Compound & Space group & Case & Functional & Remark & Result \\
\hline
B1 La1 N1 Ni1 & P4/nmm & - & GGA-PBE & - & density of states within about 0.2 eV of the Fermi energy 0.451 states/eV per atom \\
NbZrN2 & P4/nmm & on the lattice of HfZrN2 & GGA-PBEsol & - & density of states within about 0.2 eV of the Fermi energy 0.388 states/eV per atom \\
Al1 Ta1 & Pm$\bar{3}$m & - & GGA-PBE & - & density of states within about 0.2 eV of the Fermi energy 0.991 states/eV per atom; free-carrier plasma energy averaged over all directions 6.095 eV; product of resistivity and electron mean free path, averaged over directions 7.019 10⁻¹⁶ Ω m² \\
elemental silver (Ag) & - & at 4.5 GPa & AM05 & doubtful & density of states within about 0.2 eV of the Fermi energy 0.257 states/eV per atom \\